HgTe (F-43m): theory against experiment

C44: lab: 20.5 GPa (zincblende, 300 K); 21.1 GPa (zinc blende, 300 K); 21.2 GPa (cubic) | calculated: revPBE+D3 17.3 GPa; LDA 22.25 GPa; vdW-DF2 13.6 GPa; GGA-PBEsol 20.76 GPa; r²SCAN0 23.4 GPa; PBE0 22.5 GPa; r²SCANh 21.6 GPa; GGA-PBE 19.09 GPa; HSE06 22.5 GPa; revTPSS 19.3 GPa; PET-OMat-S (machine-learned potential) 24.23 GPa; r²SCAN 20.26 GPa; vdW-DF-cx 18.4 GPa; BLYP 16.9 GPa
Bulk modulus: lab: 45.5 GPa; 47.59 GPa; 42.3 GPa (zincblende) | calculated: SevenNet-0 (machine-learned potential) 32.66 GPa; HSE06 40.5 GPa; r²SCANh 41.9 GPa; vdW-DF-cx 40.3 GPa; r²SCAN 40.01 GPa; revPBE+D3 40.8 GPa; GGA-PBEsol 42.05 GPa; PBE0 41.3 GPa; PBEsol+D3(BJ) 47.64 GPa; SevenNet-0+D3(BJ) (machine-learned potential) 39.42 GPa; vdW-DF2 25.7 GPa; rev-vdW-DF2 37.4 GPa; LDA 47.09 GPa; r²SCAN+rVV10 43 GPa
TO phonon: lab: 14 meV, or 113 cm⁻¹ (zincblende, 300 K) | calculated: B3LYP 90.2 cm⁻¹; PET-OMAD, harmonic, on a structure that the potential relaxed and DFT didn't 109 cm⁻¹; revTPSS 98.1 cm⁻¹; PBE0 99.9 cm⁻¹; HSEsol 113 cm⁻¹; OFR2 106 cm⁻¹; r²SCAN+D3 105 cm⁻¹; r²SCAN 101 cm⁻¹; GGA-PBE 96.5 cm⁻¹; PBE+D3 108 cm⁻¹; GGA-PBEsol 109 cm⁻¹; LDA 116 cm⁻¹; vdW-DF3-opt2 104 cm⁻¹; HSE06 104 cm⁻¹